Q: What does PBE+D3(BJ) give for ordered Hf₀.₅Ti₀.₅NBr₀.₂₅Cl₀.₇₅ (Pm)?
A: The mean distance from Cl to its 2 nearest neighbours is 2.519 Å and the mean distance from Br to its 2 nearest neighbours is 2.688 Å.

Task: estimate the r2SCAN result for a (110) surface slab of intermetallic CoFe (ca. 10 Å thick, outermost iron exchanged for aluminum).
Answer: density of states within about 0.2 eV of the Fermi level 0.251 states/eV per atom, spin polarisation near the Fermi level 21.22 % and largest spin moment on one atom 3.024 μB

Q: What does PBE give for the (112̄0) facet of BGaP₂ (P3m1) (t_film = 7.1 Å)?
A: The calculated band gap is 0.9 eV.

Q: What does PBEsol give for AsGaIn₂N₂ (P3m1)?
A: The density of states within about 0.2 eV of the Fermi level is 0.206 states/eV per atom.

Task: estimate the PBE result for v_{Al}⁰ in ordered Ga₀.₇₅Al₀.₂₅P₀.₇₅As₀.₂₅ (R3m) (32-atom simulation cell).
Answer: mean outward shift of the defect site's first shell of neighbours -0.072 Å and largest shift of a host atom 0.316 Å

Task: estimate the MACE-MPA-0 (machine-learned potential) result for Cu_{Mg} (site 2 of 2) in magnesium zirconium nitride (Mg₄ZrN₄) (P4̄3m) (1 out of 16).
Answer: substitution energy 1.0 eV

Q: What does PBEsol give for In_{Al} in H-phase AlNTi₂ (1 out of 8)?
A: The density of states within about 0.4 eV of the Fermi level is 0.450 states/eV per atom.

Task: estimate the PBEsol result for the (112̄0) facet of ordered Ta₀.₅Nb₀.₅C (R3̄m) (t_film = 7.9 Å).
Answer: work function 4.0 eV

Q: What does LDA give for the (010) facet of intermetallic CuAl₃ (C2/m) (t_film = 7.0 Å)?
A: The work function is 4.3 eV.

Task: estimate the PBE result for titanium platinum silicide (TiPtSi₂) (Pmn2₁).
Answer: volume 16 Å³ per atom

Q: What does PBE give for η-AuSn₄ (Ccce)?
A: The density of states within about 0.2 eV of the Fermi level is 0.456 states/eV per atom.

Task: estimate the PET-MAD-S 1.6 (machine-learned potential) result for Mg₂Si (magnesium silicide) (Fm3̄m).
Answer: shear modulus (Hill average) 49.34 GPa, Young's modulus (Hill average) 116.7 GPa, elastic constant C11 129.2 GPa, elastic constant C12 27.15 GPa, elastic constant C44 48.23 GPa and Poisson's ratio (Hill average) 0.182
Measurements on it find a shear modulus of 47.6 GPa (Voigt average from measured stiffnesses), a Young's modulus of 120 GPa (antifluorite), a C11 of 121 GPa (300 K), a C12 of 22 GPa (single crystal, 298 K, adiabatic), a C44 of 46.4 GPa and a Poisson's ratio of 0.18.

Task: estimate the PBE result for v_{N}⁰ (site 4 of 4) in titanium molybdenum nitride (TiMoN₂) (P3m1) (32-atom simulation cell).
Answer: density of states within about 0.4 eV of the Fermi level 0.543 states/eV per atom

Q: What does MS2 give for a two-dimensional crystal of hafnium niobium selenide (HfNbSe₄)?
A: The calculated band gap is 0.0 eV.

Q: What does PBE give for the (101̄0) facet of ordered Mg₀.₅Zn₀.₅Se (P6₃mc) (t_film = 7.2 Å)?
A: The electron affinity is 4.1 eV.

Q: What does r2SCAN+D3(BJ) give for a two-dimensional crystal of tolbachite (copper(II) chloride) (1-layer slab)?
A: The formation energy is -0.7 eV per atom.